Simulation summary

## InGaAs2, primary Ga recoil, CuAu-ordered zinc blende, 4 As nearest neighbours, 144-atom supercell at 0 K, recoil along [0.79 -1 -0.08], 30° from the nearest bond direction, impact parameter 0.6 Å to the Ga atom 4.1 Å ahead, single trajectory, 13.1 eV recoil energy
HSE06 on r2SCAN geometries results
remark: not checked against measurements
maximum potential energy along the trajectory relative to the perfect crystal: 10.78 eV

## HfO2, primary Hf recoil, baddeleyite-type monoclinic phase, a < b < c, β = 99°, 7 O neighbours, 192 atoms at 0 K, PKA launched ≈3° from [010], at 38° to the closest bond vector, impact parameter 1.3 Å to the O atom 1.6 Å along the path, one run with a 42.8 eV PKA
PBEsol on r2SCAN geometries results
remark: not checked against measurements
maximum potential energy along the trajectory relative to the perfect crystal: 27.76 eV